Simulation summary

Ba$_{4}$PBiSe in #107 by r2SCAN -> computed minimum vertical band gap 0.705 eV
NaAgTlPO$_{4}$ in #82 by HSE06 -> computed minimum vertical band gap 4.156 eV, directionally averaged hole effective mass (harmonic mean) 1.796 m₀